Simulation summary

When Hf6FeBi2 (P-62m) is calculated with r2SCAN, from the Fermi surface, the ⟨ħω_p⟩ is 2.88 eV.
We ran r2SCAN+rVV10, from the Fermi surface on Sr2Pr5Pt7 (Pnma) and found that its ⟨ħω_p⟩ is 2.52 eV.